Computed values

Q: What does DFT-r2SCAN give for a neutral selenium antisite on the sulfur site (site 2 of 3) in a sheet of NbWS3Se (36-atom cell)?
A: The separation of the outermost nuclei along the surface normal is 3.438 Å, the average outward relaxation of the first-neighbor shell around the defect is 0.015 Å and the maximum change in position of a host atom is 0.069 Å.

Q: What does DFT-HSE06 give for a neutral tin vacancy defect in a sheet of Sn2PtS6 (27-atom cell)?
A: The separation of the outermost nuclei along the surface normal is 3.628 Å, the average outward relaxation of the first-neighbor shell around the defect is -0.299 Å and the maximum change in position of a host atom is 0.814 Å.

Q: What does DFT-PBEsol give for a (111) surface slab of AuGa2 (about 10 Å thick) (remark: doubtful)?
A: The separation of the outermost nuclei along the surface normal is 8.550 Å.

Q: What does DFT-r2SCAN give for a lead dopant on an antimony site (3-fold site) in a sheet of ordered ScSbSe1.5Te1.5 (25% Pb)?
A: The separation of the outermost nuclei along the surface normal is 7.229 Å, the ⟨d⟩ from the doped site to its 3 NNs is 2.957 Å and the ΔA_atom/A_atom is -1.419 %.

Q: What does DFT-r2SCAN give for a neutral niobium vacancy defect in a sheet of triniobium octabromide (Nb3Br8) (33-atom cell)?
A: The separation of the outermost nuclei along the surface normal is 3.877 Å, the average outward relaxation of the first-neighbor shell around the defect is 0.028 Å and the maximum change in position of a host atom is 0.358 Å.

Q: What does DFT-r2SCAN give for a lead dopant on an indium site in a sheet of InSbSe3 (25% Pb)?
A: The separation of the outermost nuclei along the surface normal is 6.614 Å, the ⟨d⟩ from the doped site to its 6 NNs is 2.948 Å and the ΔA_atom/A_atom is 1.867 %.

Q: What does DFT-r2SCAN give for a neutral selenium vacancy defect (site 2 of 2) in a sheet of ordered HfS1.5Se0.5 (36-atom cell)?
A: The separation of the outermost nuclei along the surface normal is 3.190 Å, the average outward relaxation of the first-neighbor shell around the defect is 0.357 Å and the maximum change in position of a host atom is 0.372 Å.

Q: What does DFT-r2SCAN give for a neutral indium vacancy defect in a sheet of InSe2 (24-atom cell)?
A: The separation of the outermost nuclei along the surface normal is 8.138 Å, the average outward relaxation of the first-neighbor shell around the defect is -0.339 Å and the maximum change in position of a host atom is 0.672 Å.

Q: What does DFT-HSE06 give for a neutral Te vacancy in a sheet of Mo2Se3Te (36-atom cell)?
A: The separation of the outermost nuclei along the surface normal is 3.659 Å, the average outward relaxation of the first-neighbor shell around the defect is -0.045 Å and the maximum change in position of a host atom is 0.163 Å.

Q: What does DFT-r2SCAN give for a neutral selenium vacancy defect (next to 1 Mo and 2 Nb) in a sheet of NbMo2Se6 (27-atom cell)?
A: The separation of the outermost nuclei along the surface normal is 3.493 Å, the average outward relaxation of the first-neighbor shell around the defect is -0.069 Å and the maximum change in position of a host atom is 0.140 Å.